First-principles data

* amorphous HfO2 with 6.7 OH per nm², reaction CoCp(CO)2 → Co(CO)2* + C5H5* (CoCp(CO)2 = dicarbonyl(cyclopentadienyl)cobalt), 1.19 nm² cell: ωB97M-V//r²SCAN+rVV10 (remark: not checked against measurements; one patch of a glass that a learned potential made) reaction energy with the products still adsorbed, referenced to the separated reactants 0.42 eV